Simulation summary

formula; space group; method; permittivity at 633 nm (ε1); permittivity at 633 nm (ε2)
tetragonal YCoIrB2; No. 119; DFT (r2SCAN); 3.8; 13
hexagonal Zr2PTe; No. 194; DFT (r2SCAN); 1.9; 10
YNiZn; P-62m; DFT (r2SCAN); -4.9; 17
hexagonal ruthenium monoboride (RuB); No. 194; DFT (r2SCAN); 17; 9.8
tetragonal Ba2MgPd4Sn3; No. 115; DFT (r2SCAN); -5.3; 11
orthorhombic ScNiRhIr; No. 47; DFT (r2SCAN); -5.4; 18
MnFeRh4Ga2; P4/mmm; DFT (r2SCAN); 6.3; 23
tetragonal Ti2Pt9Sb; No. 123; DFT (r2SCAN); 19; 34